Computed values

PBEsol on HSE06 geometries run on cubic In₂O₃, F_O-V_In, charge -1, spin 1/2, on the In site with 6 O at a mean 2.19 Å, about C1 symmetry, nucleus: In with 6 O at 2.11 to 2.27 Å, 2.27 Å from the atom with the most spin (remark: this charge is never the stable one; the isotropic part lacks core polarization) finished: isotropic ¹¹⁵In hyperfine coupling a = -76.2 MHz, axial ¹¹⁵In hyperfine coupling b (A∥ = a + 2b) = -2.17 MHz